At the RPBE//rev-vdW-DF2 level, scission of surface-bound CH3N(CH)CH2 into surface-bound CH3NCH2 and CH on the Al/Rh termination of RhAl(110) (remark: not checked against measurements) shows a reaction energy for separately adsorbed reactants and products of 0.80 eV.